Crystal, Symmetry, Case, Functional, Result
Zn₂GeS₄, I-42m, temperature: 300, DFT-r2SCAN, "κL along the highest-κ direction at 300 K (r2SCAN, BTE) 16.78 W/(m·K); κL (avg., isotopically pure, 300 K, r2SCAN-BTE) 13.11 W/(m·K); four-phonon scattering fraction for heat-carrying modes at 300 K from the Boltzmann transport equation with r2SCAN 9.8 %; phonon mean free path at 50% cumulative lattice thermal conductivity at 300 K (BTE, r2SCAN) 154.1 nm; BTE-calculated LTC along the a axis at 300 K using r2SCAN 10.40 W/(m·K); b-axis lattice thermal conductivity at 300 K from the Boltzmann transport equation with r2SCAN 10.40 W/(m·K)"
Sr3P14, P21/c, -, DFT-r2SCAN, V/N 23.8 Å³ per atom